Crystal	Space group	System	Theory	Remark	Result
Zr6NO	P-31c	-	r²SCAN	-	D(E) averaged from about 0.4 eV below to about 0.4 eV above E_F 0.622 states/eV per atom
eta-carbide-type Ti4Ni2O	-	-	HSE12s	-	D(E) averaged from about 0.4 eV below to about 0.4 eV above E_F 0.361 states/eV per atom; spin polarisation near the Fermi level 11.03 %; largest local spin magnetic moment μ_spin 0.774 μ_B
Zr2MoSi2	P4/mbm	-	HSE	-	D(E) averaged from about 0.4 eV below to about 0.4 eV above E_F 0.285 states/eV per atom; elastic stiffness c11 128.5 GPa; elastic stiffness c12 323.9 GPa; elastic stiffness c13 109.3 GPa; elastic stiffness c33 271.4 GPa; elastic stiffness c44 145.8 GPa
ZrCuGe	P4/nmm	Ni incorporated on the Cu sublattice (Ni_{Cu}), site fraction 1/8	r²SCAN	-	D(E) averaged from about 0.4 eV below to about 0.4 eV above E_F 0.388 states/eV per atom
ZrPd2Sb	P6_3/mmc	As incorporated on the Sb sublattice (As_{Sb}), site fraction 1/8	HSE	-	D(E) averaged from about 0.4 eV below to about 0.4 eV above E_F 0.427 states/eV per atom
Ru3CoAl4	P4/mmm	-	v2-sregTM	-	D(E) averaged from about 0.4 eV below to about 0.4 eV above E_F 0.681 states/eV per atom
FeAl3Si2	Pbcn	Ge substituting for Si, 1 in 8	TASK	-	D(E) averaged from about 0.4 eV below to about 0.4 eV above E_F 0.233 states/eV per atom
BaHf4S8	R-3m	Cl incorporated on the S sublattice (Cl_{S}) (site 2 of 2), site fraction 1/16	GGA-PBEsol	-	D(E) averaged from about 0.4 eV below to about 0.4 eV above E_F 0.336 states/eV per atom
ordered CdS0.2Se0.8	I4/m	-	OFR2	-	D(E) averaged from about 0.4 eV below to about 0.4 eV above E_F 0.302 states/eV per atom
Sc3Sb2Te	P63/mmc	neutral Te vacancy, 48-atom cell	r2SCAN+SOC	-	D(E) averaged from about 0.4 eV below to about 0.4 eV above E_F 0.437 states/eV per atom
Co3Ag2PdSb6	R-3	-	optB86b-vdW	-	D(E) averaged from about 0.4 eV below to about 0.4 eV above E_F 0.657 states/eV per atom
TiPdGe	P-62m	Pb incorporated on the Pd sublattice (Pb_{Pd}), site fraction 1/9	HSE12s	-	D(E) averaged from about 0.4 eV below to about 0.4 eV above E_F 0.495 states/eV per atom
Zr4Co7Ge6	Im-3m	Sr incorporated on the Zr sublattice (Sr_{Zr}), site fraction 1/8	r²SCAN	doubtful: the average over energy may be far from the value at the Fermi level itself, and can even change the other way	D(E) averaged from about 0.4 eV below to about 0.4 eV above E_F 0.435 states/eV per atom
MoRu4Al3	I4/mmm	Cu incorporated on the Ru sublattice (Cu_{Ru}), site fraction 1/16	SG4	-	D(E) averaged from about 0.4 eV below to about 0.4 eV above E_F 0.367 states/eV per atom
TaPd2	Immm	Sb incorporated on the Pd sublattice (Sb_{Pd}), site fraction 1/18	GGA-PBEsol	-	D(E) averaged from about 0.4 eV below to about 0.4 eV above E_F 0.523 states/eV per atom
La2AlSi	Pmc21	Ge substituting for Si, 1 in 8	GGA-PBEsol	-	D(E) averaged from about 0.4 eV below to about 0.4 eV above E_F 0.914 states/eV per atom